{"formula": "Mg3BiSb", "sg": "P-1, triclinic", "xc": "r2SCAN+rVV10 shifted to the HSE06 gap", "static refractive index n(0)": 3.08, "electronic part of the relative permittivity (εel)": 9.48, "index of refraction at 589 nm": 3.75, "birefringence Δn at long wavelengths": 0.069, "birefringence at a wavelength of 589 nm": 0.238, "threshold energy for direct absorption of 1 per micrometer [eV]": 1.72}
{"formula": "CuInHfSe2S", "sg": "Cmcm, orthorhombic", "xc": "DFT-r2SCAN", "effective electron mass in the a direction [m0]": 0.24, "conduction-band effective mass along c [m0]": 1.2, "electron effective mass along the b axis [m0]": 2.0}
{"formula": "ScZrCSe", "sg": "P-3m1, trigonal", "xc": "DFT-r2SCAN", "n(Sc 3d) per atom summed over filled states": 1.7, "DOS-weighted average of E − EF over occupied Sc 3d states [eV]": -3.05, "n(Zr 4d) per atom summed over filled states": 2.9, "DOS-weighted average of E − EF over occupied Zr 4d states [eV]": -3.41, "n(C 2p) per atom summed over filled states": 3.4, "DOS-weighted average of E − EF over occupied C 2p states [eV]": -2.78}
{"formula": "Ru2TaIn", "sg": "P4/mmm", "xc": "DFT-r2SCAN", "DOS at the Fermi level [per eV per atom]": 0.090}